First-principles data

compound	symmetry	functional	remark	result
tricalcium tellurate	R-3, no. 148	DFT-r2SCAN	-	r.m.s. amplitude of thermal vibration of Ca along the c-axis at T = 298 K 0.100 angstrom; √⟨u_⊥c²⟩ of Ca at 298 K 0.081 angstrom; r.m.s. amplitude of thermal vibration of Te along the c-axis at T = 298 K 0.061 angstrom; √⟨u_⊥c²⟩ of Te at 298 K 0.056 angstrom; r.m.s. amplitude of thermal vibration of O along the c-axis at T = 298 K 0.106 angstrom; √⟨u_⊥c²⟩ of O at 298 K 0.092 angstrom
D024 HfPt3	-	r²SCAN + SOC	The undoped crystal's own electrons and holes change the coefficient by 10 μV/K or more up to 10²⁰ per cm³ at 300 K, up to 10²¹ at 600 K and up to 10²¹ at 900 K, and the second set's often at heavier doping and lower temperature too. Those values, of which some even have their sign reversed, hang on the overlap, and on giving electrons and holes the same relaxation time. HSE06 gives these bands no gap	a-axis Seebeck coefficient αa (undoped, T = 300 K) 8 uV/K; a-axis Seebeck coefficient αa (undoped, T = 600 K) 18 uV/K; a-axis Seebeck coefficient αa (undoped, T = 900 K) 39 uV/K; undoped c-axis Seebeck coefficient at room temperature -23 uV/K; undoped c-axis Seebeck coefficient at 600 K -40 uV/K; undoped c-axis Seebeck coefficient at 900 K -43 uV/K